First-principles data

Compound, Space group, Case, Theory, Remark, Surface formation energy [J/m^2]
monoclinic Zn₁₇FeW₁₈N₃₆, C2/m, (2 0 -1) surface plane, DFT-r2SCAN, perhaps lowered by a distortion, 2.29
monoclinic AgSn₂Sb₃, Cc, (1 1 0) surface plane, r²SCAN+rVV10, -, 0.56
Ti4NiC2, Cmcm, "(131) surface, no spin", DFT-r2SCAN, -, 2.34
monoclinic BaY₂F₈, C2/m, (0 2 1) surface plane, DFT-r2SCAN, -, 0.67
TaN, P-62m, (11-20) surface, DFT-r2SCAN, -, 2.90
MnCu12Ga3, P4/mmm, (201) surface, DFT-r2SCAN, -, 1.63
tetragonal Pb₅Bi₃, I4/mcm, (1 0 0) surface plane, r²SCAN+rVV10, -, 0.46
cubic Sc₃CdN, Pm-3m, (2 1 0) surface plane, DFT-r2SCAN, -, 1.86
triclinic AuHf₇O₁₆, P1, (1 1 0) surface plane, DFT-r2SCAN, -, 1.42
orthorhombic LiNi₂O₄, Imma, (0 1 1) surface plane, DFT-r2SCAN, -, 1.31
orthorhombic La₅Pb₂Sn₂, Cmce, (4 0 1) surface plane, r²SCAN+rVV10, perhaps lowered by a distortion, 1.06
Ir2BeSi, Fm-3m, (331) surface, DFT-r2SCAN, -, 1.89
InV2O6, C2/m, (20-1) surface, DFT-r2SCAN, perhaps lowered by a distortion, 0.85
orthorhombic Ta₂O₅, Pmmn, (0 1 0) surface plane, DFT-r2SCAN, -, 0.82
monoclinic GaSb₁₅Br₄₈, Cm, (1 3 0) surface plane, r²SCAN+rVV10, -, 0.16
tetragonal Fe₃Co₄Al, P4/mmm, (1 1 2) surface plane, RPBE, -, 2.11
orthorhombic Ho₃AlC₃, Pmma, (1 0 2) surface plane, r²SCAN+D4, -, 1.74
L12 FeNi₃, -, (2 2 1) surface plane, DFT-r2SCAN, -, 2.52
tetragonal Hf₃Zr₂Si₄, P4₁2₁2, (2 0 1) surface plane, DFT-r2SCAN, -, 2.11
triclinic Nb₄₈InSi₁₅, P1, (-1 1 1) surface plane, DFT-r2SCAN, -, 2.39
Mg2ZnBN3, P63/mmc, (21-30) surface, DFT-r2SCAN, -, 1.20
tetragonal Ho₂MgGe₂, P4/mbm, (3 0 1) surface plane, DFT-r2SCAN, -, 1.36
tetragonal AgZn₂InO₄, I-42m, (1 0 1) surface plane, DFT-r2SCAN, -, 0.91
monoclinic Er₃Rh₇P₄, C2/m, (1 1 2) surface plane, DFT-r2SCAN, -, 1.49